optB88-vdW//r2SCAN+rVV10 predicts that the reaction [C6H4N3]* + RuO4 → [C6H4N3]O2RuO2* at a full inhibitor layer of benzotriazole (bound by benzotriazole + OH* → C6H4N3* + H2O; 2.1 per nm²) on amorphous SiO2 film surface with an areal OH density of 4.1/nm² (slab cell with a surface area of 1.45 nm²) (remark: not checked against measurements; one patch of a glass that a learned potential made; the slab has a lower form) has a transition-state energy (relative to the separated reactants) of 0.03 eV, an activation barrier (from the adsorbed state) of 0.75 eV and a reaction energy (from the separated reactants to the adsorbed products) of -0.75 eV.